{"formula": "amorphous phase of InGaZnO4 (3 K/ps quench)", "case": "O atom (of those within 4 Å) whose 1s level changes most at an O vacancy (charge 0)", "xc": "r2SCAN with half a core hole", "remark": "such values missed their lab check; a learned potential made the glass; some sites may ionize in a larger cell; some sites include a lasting rearrangement of the glass", "scatter (1σ) of the shift of the centroid of the O K-edge absorption (over 31 sites) [eV]": 0.23, "shift of the centroid of the O K-edge absorption (relative to the same atom without the defect, mean over the 5 sites where it's bonded to 1 In and 2 Ga) [eV]": 0.02, "shift of the centroid of the O K-edge absorption (relative to the same atom without the defect, mean over the 6 sites where it's bonded to 1 In, 1 Ga and 1 Zn) [eV]": -0.17}